DFT results

Within HSE06 on r2SCAN geometries, a Zn atom (bonded to 4 O; 3.79 Å from the defect) at an O vacancy (charge +2; the missing O was bonded to 4 Zn; nearest metals Zn at 2.1 Å, Zn at 2.4 Å, Zn at 2.5 Å, Zn at 2.5 Å and Zn at 3.0 Å) in amorphous gallium-zinc oxide (1:5 Ga:Zn) (remark: such values missed their lab check; a learned potential made the glass) is found to have a ⁶⁷Zn quadrupolar coupling constant C_Q of -31.8 MHz.
A Zn atom (bonded to 4 O; 2.75 Å from the defect) (the higher in coupling of 2 such) at interstitial H (charge -1; as a hydroxyl; nearest metals Zn at 2.4 Å, Zn at 2.4 Å, Zn at 2.7 Å, Zn at 2.8 Å and Zn at 2.9 Å) in amorphous indium-zinc oxide (1:3 In:Zn) was studied in LAK on r2SCAN geometries (remark: such values missed their lab check; a learned potential made the glass; it may ionize in a larger cell; metals trap two of the electrons, and in HSE06 such forms are almost never as stable as charge +1; includes a lasting rearrangement of the glass), where its ⁶⁷Zn quadrupolar coupling constant C_Q equals 30.5 MHz.
Within r2SCAN with semicore states, a Zn atom (bonded to 3 O at 1.83 to 1.96 Å) in amorphous multicomponent oxide with In, Ga and Zn cations in a mole ratio of 1:1:4 (defect-free quenched configuration #5) (remark: such values missed their lab check; a learned potential made the glass) is found to have a ⁶⁷Zn quadrupolar coupling constant C_Q of 58.0 MHz.
Within DFT (r2SCAN), a Zn atom (bonded to 4 O; 2.50 Å from the defect) at an O vacancy holding two H (charge +2; as one H on metal and a hydroxyl; the missing O was bonded to 2 In and 2 Zn; nearest metals Zn at 1.8 Å, In at 2.4 Å, In at 2.4 Å, Zn at 2.8 Å and Zn at 3.6 Å) in amorphous indium-zinc oxide (1:5 In:Zn) (remark: such values missed their lab check; a learned potential made the glass; the sign means little, as η is near 1) is found to have a ⁶⁷Zn quadrupolar coupling constant C_Q of -20.1 MHz and a quadrupolar asymmetry parameter ηQ of 0.94.
A Zn atom (bonded to 4 O at 1.90 to 2.06 Å) (the higher in coupling of 2 such) in amorphous multicomponent oxide with In, Ga and Zn cations in a mole ratio of 2:1:3 (defect-free quenched configuration #5) was studied in r2SCAN with semicore states (remark: such values missed their lab check; a learned potential made the glass), where its ⁶⁷Zn quadrupolar coupling constant C_Q equals 30.6 MHz.
A Zn atom (bonded to 4 O; 3.09 Å from the defect) at interstitial H (charge -1; as H on metal; nearest metals Zn at 1.6 Å, Ga at 1.8 Å, Ga at 2.9 Å, Zn at 3.1 Å and Zn at 3.2 Å) in amorphous gallium-zinc oxide (2:1 Ga:Zn) was studied in DFT (r2SCAN) (remark: such values missed their lab check; a learned potential made the glass; usually not the lowest form at this charge; the sign means little, as η is near 1), where its ⁶⁷Zn quadrupolar coupling constant C_Q equals -18.9 MHz and its quadrupolar asymmetry parameter ηQ equals 1.
Within LAK on r2SCAN geometries, a Zn atom (bonded to 4 O at 1.96 to 2.06 Å) in amorphous multicomponent oxide with In, Ga and Zn cations in a mole ratio of 5:1:6 (defect-free quenched configuration #6) (remark: such values missed their lab check; a learned potential made the glass) is found to have a ⁶⁷Zn quadrupolar coupling constant C_Q of 21.1 MHz.
Within DFT (r2SCAN), a Zn atom (bonded to 4 O; 3.75 Å from the defect) at two interstitial H from a split H2 (charge 0; as one H on metal and a hydroxyl; the metals nearest to either H are Zn at 1.7 Å, In at 2.1 Å, In at 2.6 Å, In at 2.8 Å and In at 2.9 Å) in amorphous indium-zinc oxide (2:1 In:Zn) (remark: such values missed their lab check; a learned potential made the glass) is found to have a ⁶⁷Zn quadrupolar coupling constant C_Q of 20.6 MHz and a quadrupolar asymmetry parameter ηQ of 0.85.
A Zn atom (neighbours O at 1.96, 1.98, 1.98 and 2.09 Å; nearest metal Zn at 2.71 Å; 2.54 Å from the defect) at an O vacancy (charge +2; the missing O was bonded to 2 Ga and 2 Zn; nearest metals Zn at 2.1 Å, Ga at 2.5 Å, Zn at 2.5 Å, Ga at 3.3 Å and Ga at 3.3 Å) in amorphous multicomponent oxide with In, Ga and Zn cations in a mole ratio of 1:3:6 was studied in LAK on r2SCAN geometries (remark: such values missed their lab check; a learned potential made the glass; includes a lasting rearrangement of the glass), where its ⁶⁷Zn quadrupolar coupling constant C_Q equals 14.4 MHz and its quadrupolar asymmetry parameter ηQ equals 0.53.
A Zn atom (bonded to 4 O; 2.64 Å from the defect) at an O vacancy (charge +2; the missing O was bonded to 2 In and 1 Zn; nearest metals In at 2.1 Å, Zn at 2.2 Å, In at 2.3 Å, Zn at 2.6 Å and Zn at 3.2 Å) in amorphous indium-zinc oxide (1:2 In:Zn) was studied in HSE06 on r2SCAN geometries (remark: such values missed their lab check; a learned potential made the glass), where its ⁶⁷Zn quadrupolar coupling constant C_Q equals 28.4 MHz.
A Zn atom (with a share of the trapped electrons; neighbours O at 1.91 and 1.99 Å; nearest metal Ga at 2.35 Å; 4.66 Å from the defect) at interstitial H (charge -1; as a hydroxyl; nearest metals Ga at 2.5 Å, Zn at 2.6 Å, Zn at 2.7 Å, Ga at 2.7 Å and Ga at 3.6 Å) in amorphous gallium-zinc oxide (1:1 Ga:Zn) was studied in LAK on r2SCAN geometries (remark: such values missed their lab check; a learned potential made the glass; metals trap two of the electrons; includes a lasting rearrangement of the glass), where its ⁶⁷Zn quadrupolar coupling constant C_Q equals 40.5 MHz and its quadrupolar asymmetry parameter ηQ equals 0.38.
Within r2SCAN with semicore states, a Zn atom (bonded to 4 O at 1.94 to 2.01 Å) in amorphous multicomponent oxide with In, Ga and Zn cations in a mole ratio of 2:1:2 (defect-free quenched configuration #6) (remark: such values missed their lab check; a learned potential made the glass) is found to have a ⁶⁷Zn quadrupolar coupling constant C_Q of 11.8 MHz.
A Zn atom (bonded to 4 O; 3.91 Å from the defect) at interstitial H (charge -1; as a hydroxyl; nearest metals Zn at 2.4 Å, Ga at 2.6 Å, Zn at 2.6 Å, Ga at 2.6 Å and Zn at 3.0 Å) in amorphous gallium-zinc oxide (1:2 Ga:Zn) was studied in LAK on r2SCAN geometries (remark: such values missed their lab check; a learned potential made the glass; metals trap two of the electrons, and in HSE06 such forms are almost never as stable as charge +1), where its ⁶⁷Zn quadrupolar coupling constant C_Q equals 40.3 MHz.
Within LAK on r2SCAN geometries, a Zn atom (neighbours O at 1.98, 2.02, 2.16 and 2.18 Å; H at 1.68 Å; nearest metal Ga at 2.75 Å; 1.68 Å from the defect) at interstitial H (charge -1; as H on metal; nearest metals Zn at 1.7 Å, Ga at 1.7 Å, Zn at 2.8 Å, Ga at 3.1 Å and Ga at 3.1 Å) in amorphous Ga-Zn oxide (Ga:Zn = 5:1) (remark: such values missed their lab check; a learned potential made the glass; usually not the lowest form at this charge) is found to have a ⁶⁷Zn quadrupolar coupling constant C_Q of 20.6 MHz and a quadrupolar asymmetry parameter ηQ of 0.34.
Within LAK on r2SCAN geometries, a Zn atom (bonded to 5 O; to 4 O without the defect; 2.47 Å from the defect) at interstitial H (charge -1; as a hydroxyl; nearest metals Ga at 2.5 Å, Zn at 2.5 Å, Ga at 2.5 Å, Ga at 2.5 Å and Ga at 2.7 Å) in amorphous multicomponent oxide with In, Ga and Zn cations in a mole ratio of 1:4:1 (remark: such values missed their lab check; a learned potential made the glass; metals trap two of the electrons, and in HSE06 such forms are almost never as stable as charge +1; includes a lasting rearrangement of the glass) is found to have a ⁶⁷Zn quadrupolar coupling constant C_Q of -15.2 MHz.